DFT results

Task: estimate the HSE06 result for trigonal HfW3C2As2 in P3m1 (remark: doubtful: it includes the strain energy of another functional's geometry).
Answer: formation enthalpy -0.15 eV per atom

Task: estimate the LDA result for tetragonal Au3Zn in P4/mmm.
Answer: c13 202.9 GPa, c33 205.1 GPa, c44 88.19 GPa, Hill-averaged Poisson ratio 0.420, polycrystalline P-wave velocity 3.799 km s⁻¹ and polycrystalline shear wave velocity 1.412 km s⁻¹

Task: estimate the EAM (force field) result for Cu3Al5 in P2/m (remark: doubtful: it relaxed to a cell whose proportions differ from the given one's by over 8%).
Answer: cell volume per atom 15.0 A^3/atom

Q: What does r²SCAN give for monoclinic YScO4 in Cm?
A: The lowest ω_opt(Γ) (< 0 if imaginary) is 166.1 1/cm.

Task: estimate the r²SCAN result for rhombohedral HgBiP in R3m (remark: doubtful: it relaxed to a cell whose proportions differ from the given one's by over 8%).
Answer: lowest ω_opt(Γ) (< 0 if imaginary) 21.87 1/cm

Task: estimate the PET-OMat-S (machine-learned potential) result for ScZr2Al6 in P6/mmm.
Answer: shear modulus (VRH average) 63.69 GPa, aggregate Young's modulus Y (VRH) 157.2 GPa, c11 180.5 GPa, c12 62.23 GPa, c13 61.63 GPa and c33 155.9 GPa

Task: estimate the HSE06 result for tetragonal Ag4Au2TaNbS8 in P-4m2 ((001) biaxial strain, ε = -3%).
Answer: computed band gap 2.20 eV

Q: What does HSE06 give for trigonal CV2 in P-3m1?
A: The lowest ω_opt(Γ) (< 0 if imaginary) is 207.1 1/cm.

Q: What does LAK give for hexagonal Ca2AuCuP2 in P-6m2 ((10-10) biaxial strain, ε = +1%)?
A: The mean density of states in a window of roughly ±0.2 eV centred on E_F is 0.152 states/eV per atom.

Task: estimate the TM result for rhombohedral ThCdNAs in R-3m (remark: doubtful: it includes the strain energy of another functional's geometry).
Answer: formation enthalpy -1.07 eV per atom

Task: estimate the PBEsol result for InAl4As4Sb in Imm2 (remark: without LO-TO splitting).
Answer: highest-frequency Γ mode without LO–TO splitting 364 1/cm

Task: estimate the PBEsol result for InGaN2 in P-4m2 (+2% biaxial strain in the (100) plane).
Answer: energy difference ΔE with respect to the unstrained lattice 10.14 meV per atom and average in-plane stress (tensile positive) 6.069 GPa